First-principles data

According to r2SCAN+U, cubic Eu₂GdUO₆ (Fm3̄m) has a volume per atom of 16.5 Å3/atom.

According to r2SCAN+rVV10, orthorhombic Sr₂GeSe₂S₂ (Ama2) has a K0 of 40 GPa.

At the DFT-r2SCAN level, rhombohedral Rh₄PdPt₂ (R3̄m) shows a CIELAB lightness L* of 92, a CIELAB a* of 0.00, a CIELAB b* of 3 and a chroma in the CIE L*a*b* colour space of 3.

According to r2SCAN+U, monoclinic Np₂O₂Cl₄F (C2/m) has a Bader volume averaged over Np sites of 16.9 Å^3, a Bader volume averaged over O sites of 16.4 Å^3, a Bader volume averaged over Cl sites of 30.8 Å^3 and a Bader volume averaged over F sites of 15.7 Å^3.